{"compound": "α-LiSiNO", "system": "neutral antisite Li on the Si sublattice, 32-atom supercell, referenced to the pure elements", "method": "SevenNet-0 (machine-learned potential)", "energy of formation [eV]": 7.88}
{"compound": "Hf2Si2PI", "space_group": "P4mm", "system": "neutral antisite Si on the P sublattice, 24-atom simulation cell", "method": "DFT (PBEsol)", "near-Fermi-level density of states (DOS, window half-width ≈ 0.4 eV) [states/eV per atom]": 0.299}
{"compound": "Na4Fe2ZnCdAs4", "space_group": "I-42m", "method": "MACE-MPA-0 (machine-learned potential)", "remark": "not the ground state", "formation energy from the elements [eV/atom]": -0.23}
{"compound": "α-Zr", "space_group": "P63/mmc", "system": "(10-11) surface, 12.1 Å film", "method": "r2SCAN meta-GGA", "near-Fermi-level density of states (DOS, window half-width ≈ 0.2 eV) [states/eV per atom]": 1.304}
{"compound": "GaAlNP", "space_group": "P3m1", "system": "neutral vacancy on the P sublattice (next to 1 Al and 3 Ga), 32-atom supercell, -1% in-plane biaxial strain, (0001)-oriented in the ordered crystal's frame", "method": "DFT (PBE)", "remark": "doubtful", "total magnetic moment per cell [μB]": 0.306, "largest single-site spin moment (m_max) [μB]": 0.052}
{"compound": "CdZn5O6", "space_group": "P3m1", "system": "Zn-site In (site 2 of 5), In doping level: 20%", "method": "PBE+D3(BJ)", "remark": "doubtful", "total magnetic moment per cell [μB]": 0.183, "largest single-site spin moment (m_max) [μB]": 0.129}
{"compound": "NbN", "space_group": "Amm2", "system": "neutral N vacancy, under -0.75% of biaxial strain in the (11-20) plane, 32-atom cell", "method": "DFT (PBE)", "near-Fermi-level density of states (DOS, window half-width ≈ 0.4 eV) [states/eV per atom]": 0.250}
{"compound": "WMoO6", "space_group": "Pmn21", "system": "2D sheet, 2L", "method": "r2SCAN+rVV10", "electron effective mass m* [m_0]": 0.55}
{"compound": "LaSc", "space_group": "P4/mmm", "method": "r2SCAN meta-GGA", "compression modulus [GPa]": 36}
{"compound": "Sc2PbSnO6", "space_group": "R3", "system": "Sc-site Ti (site 1 of 2), substitution level 1/6", "method": "DFT (PBEsol)", "energy of substitution [eV]": 1.49}
{"compound": "fcc Co", "system": "(001) facet, 5.2 Å slab", "method": "WC", "calculated band gap [eV]": 0.00, "experiment": "bulk Co (A1, Fm-3m): band gap = 0 eV (metallic, no gap)"}
{"compound": "Li2ClF", "space_group": "P4/mmm", "system": "(110) facet, 7.2 Å slab", "method": "HSE06@PBE", "remark": "doubtful: the cells may differ in a second way, such as a distortion that only some of them made, so their differences needn't come from the stated change", "VBM depth below vacuum [eV]": 8.72}